Simulation summary

Within HSE06 ΔSCF on r2SCAN+rVV10 geometries, a Xe atom (no bond to the surface) of reacted XeF2 (split into Xe (with no bond to the surface), CH3F (with CH3 from the slab, with no bond to the surface) and F (on Si)) on am-SiO2 with a surface concentration of 4.1 Si-CH3 moieties per nm² (coverage 0.69 per nm²) (remark: its lab check passed, but had no case like this; one small patch, and a learned potential made the glass; other products may be lower) is found to have a Xe 3d5/2 core ionization energy (relative to the vacuum level of the surface with no adsorbate, calibrated using one experimental peak) of 675.13 eV. A Xe atom (no bond to the surface) of reacted XeF2 (split into Xe (with no bond to the surface) and 2 × F (on Si)) on bare Si(100) p(2×2) surface with tilted dimers (coverage 0.85 per nm²) was studied in HSE06 ΔSCF on r2SCAN+rVV10 geometries (remark: its lab check passed, but had no case like this; other products may be lower), where its Xe 3d5/2 core ionization energy (relative to the vacuum level of the surface with no adsorbate, calibrated using one experimental peak) equals 675.35 eV.